Task: estimate the HSE06 result for the (Sc_Al + V_N) complex in wurtzite AlN (charge -1, spin 1, about Cs symmetry, nucleus: Al with 4 N at 1.89 to 1.90 Å, 4.84 Å from the atom with the most spin) (remark: the isotropic part lacks core polarization).
Answer: smallest-magnitude principal value of the ²⁷Al hyperfine tensor 7.21 MHz, aluminum-27 A-tensor principal value ranked second by magnitude 7.30 MHz and principal ²⁷Al hyperfine coupling of largest magnitude 9.37 MHz

Q: What does HSE06 give for the (Al_Ti + Mg_Ti) complex in rutile (TiO₂) (charge 0, spin 1/2, about C1 symmetry, nucleus: Al with 6 O at 1.77 to 2.04 Å, part of the defect, 2.04 Å from the atom with the most spin) (remark: a lower, rearranged state exists; the isotropic part lacks core polarization)?
A: The smallest-magnitude principal value of the ²⁷Al hyperfine tensor is -6.45 MHz, the aluminum-27 A-tensor principal value ranked second by magnitude is -9.75 MHz and the principal ²⁷Al hyperfine coupling of largest magnitude is -9.94 MHz.

Q: What does HSE06 give for a Re_Al center in α-Al₂O₃ (charge +1, spin 3/2, about C3 symmetry, nucleus: Al with 6 O at 1.85 to 1.97 Å, 3.3 Å from the atom with the most spin, mean of 3 alike) (remark: the isotropic part lacks core polarization)?
A: The smallest-magnitude principal value of the ²⁷Al hyperfine tensor is 4.66 MHz, the aluminum-27 A-tensor principal value ranked second by magnitude is 4.82 MHz and the principal ²⁷Al hyperfine coupling of largest magnitude is 7.09 MHz.

Q: What does HSE06 give for the (Al_Hf + N_O) complex in ordered Hf₀.₅Zr₀.₅O₂ [Pc] (polar orthorhombic phase, Hf and Zr in alternate (001) planes, charge +1, spin 1/2, on the O site with 2 Hf and 1 Zr at a mean 2.11 Å, about C1 symmetry, nucleus: Al with 4 O at 1.81 to 2.00 Å and 1 N at 1.93 Å, part of the defect, 1.93 Å from the atom with the most spin) (remark: the isotropic part lacks core polarization)?
A: The smallest-magnitude principal value of the ²⁷Al hyperfine tensor is -32.0 MHz, the aluminum-27 A-tensor principal value ranked second by magnitude is -33.6 MHz and the principal ²⁷Al hyperfine coupling of largest magnitude is -34.6 MHz.